Computed values

Compound & System & Functional & ⁶⁹Ga nuclear quadrupole coupling eQV_zz/h [MHz] & ∫(ρ↑ − ρ↓) dV over the atom's Voronoi cell [electrons] \\
\hline
GaN & B_Ga–V_Ga center, charge -1, spin 1, about C1 symmetry, nucleus: Ga with 4 N at 1.92 to 1.96 Å, 5.26 Å from the atom with the most spin & PBEsol on HSE06 geometries & 11.5 & -0.002 \\